DFT results

* amorphous SiO2 with 4.1 OH/nm², reaction [C5H9O2]* + Mo(CO)6 → [C5H9O2]Mo(CO)5* + CO at a full inhibitor layer of pivalic acid (bound by tBuCOOH + OH* → C5H9O2* + H2O; 2.8 per nm²), less one molecule per cell,, surface cell area 1.45 nm²: rev-vdW-DF2//r2SCAN+rVV10 (remark: not checked against measurements; an unconfirmed saddle; one patch of a glass that a learned potential made; the slab has a lower form) energy of the transition state with respect to the separated reactants 0.77 eV, ETS − EIS, with the adsorbed state as initial state (IS) 1.35 eV
* bare Ru(0001), reaction [C2H3O2]* + TiCl4 → Cl* + [C2H3O2]TiCl3* at a full inhibitor layer of acetic acid (bound by AcOH → C2H3O2* + ½ H2; 7.6 per nm²), 1.57 nm² cell: rev-vdW-DF2//r2SCAN+rVV10 (remark: not checked against measurements) energy of the transition state with respect to the separated reactants 1.44 eV
* amorphous Al2O3 with 7.2 OH/nm², reaction O-H* + Ru(EtCp)2 → O-Ru(EtCp)* + EtCpH (Ru(EtCp)2 = bis(ethylcyclopentadienyl)ruthenium) at a full inhibitor layer of aniline (bound by aniline + OH* → C6H6N* + H2O; 4.5 per nm²), surface cell area 1.11 nm²: HSE06-D3(BJ)//r2SCAN+rVV10 (remark: not checked against measurements; from a constrained structure, not a true saddle; one patch of a glass that a learned potential made; the slab has a lower form) energy of the transition state with respect to the separated reactants 8.92 eV, ETS − EIS, with the adsorbed state as initial state (IS) 9.65 eV, TS energy on the inhibited surface relative to that on the uninhibited surface, each at its best site 7.96 eV
* amorphous Si3N4 with 4.3 NH2 and 4.3 NH per nm², reaction N-H* + HfCpCl3 → N-Hf(C5H5)Cl2* + HCl (HfCpCl3 = trichloro(cyclopentadienyl)hafnium) at a full inhibitor layer of acetylacetone (enol) (bound by Hacac + NH2* → C5H7O2* + NH3; 3.4 per nm²), 1.16 nm² cell: rev-vdW-DF2//r2SCAN+rVV10 (remark: not checked against measurements; from a constrained structure, not a true saddle; its edge-sharing tetrahedra may be unusually reactive; one patch of a glass that a learned potential made; the slab has a lower form) energy of the transition state with respect to the separated reactants 5.10 eV, ETS − EIS, with the adsorbed state as initial state (IS) 6.10 eV, TS energy on the inhibited surface relative to that on the uninhibited surface, each at its best site 5.60 eV
* clean (110) facet of W, reaction [C4H12NSi]* + HfCp(NMe2)3 → NMe2* + [C4H12NSi]Hf(C5H5)(NMe2)2* (HfCp(NMe2)3 = (cyclopentadienyl)tris(dimethylamido)hafnium) at a full inhibitor layer of bis(dimethylamino)dimethylsilane (bound by SiMe2(NMe2)2 → SiC4H12N* + C2H6N*; 1.3 per nm²), surface cell area 1.48 nm²: rev-vdW-DF2//r2SCAN+rVV10 (remark: not checked against measurements; from a constrained structure, not a true saddle) energy of the transition state with respect to the separated reactants 3.42 eV, ETS − EIS, with the adsorbed state as initial state (IS) 4.04 eV